With r2SCAN, we obtain for an In atom (bonded to 4 O and 1 H; to 5 O without the defect; 2.00 Å from the defect) at an O vacancy holding one H (charge +1; as H on metal; the missing O was bonded to 2 In and 1 Ga; nearest metals Ga at 1.9 Å, In at 2.1 Å, In at 2.7 Å, In at 3.5 Å and In at 3.6 Å) in InGaZnO4 in the amorphous state (remark: not checked against measurements; a learned potential made the glass; without the cell's charged background, about 0.2 eV higher per unit of positive charge; with the core hole its sign may differ) an initial-state In 1s binding-energy shift (relative to its element's mean in the defect-free film) of 0.31 eV and an initial-state In 1s binding-energy shift (relative to the same atom without the defect) of 0.54 eV.